DFT results

crystal	symmetry	system	theory	median speed (heat carriers along the worst direction) [km/s]	median lifetime (heat carriers along the worst direction) [ps]
alpha-VO(SO4)	P4/n	at 600 K	r2SCAN+U+rVV10	2.2	2.0